Calculated properties

GGA-PBEsol run on α-cristobalite SiO2(101) slab bearing 4.9 single silanols (≡Si-OH) per square nanometer of surface, band of the antisymmetric Si-O stretch of O bonded to two Si (one mode per cell) at the reacting site after the step O-H* + Si(nPr)(OMe)3 → O-Si(OMe)3* + C3H8, 1.6 nm² surface cell (remark: such values missed their lab check in r2SCAN+rVV10; the product may have lower forms) finished: harmonic wavenumber = 1132 cm-1